{"formula": "Ca2AgIn", "sg": "Fm-3m, cubic", "xc": "PBEsol", "density of states within about 0.2 eV of the Fermi level [states/eV per atom]": 0.644, "mean Fermi velocity [10⁵ m/s]": 6.606, "shear modulus (Hill average) [GPa]": 19.11, "Young's modulus (Hill average) [GPa]": 49.62, "elastic constant C11 [GPa]": 51.63, "elastic constant C12 [GPa]": 35.64}